{"compound": "hexagonal Ag₂Al", "space_group": "#189", "method": "rev-vdW-DF2", "density of states within about 0.2 eV of the Fermi level [states/eV per atom]": 0.280}
{"compound": "BaAu2SiTe3Se", "space_group": "P1", "method": "HSE06 hybrid DFT", "longest distance from Te to its first shell of neighbours [Å]": 2.606}
{"compound": "Mo3TeS8", "space_group": "R-3m", "method": "vdW-DF-cx", "remark": "doubtful: it includes the strain energy of another functional's geometry", "energy of formation [eV/atom]": -0.49}
{"compound": "orthorhombic Mn₂Fe₂HfZrSi₄", "space_group": "#21", "method": "DFT (PBEsol)", "volume [Å³/atom]": 13.7}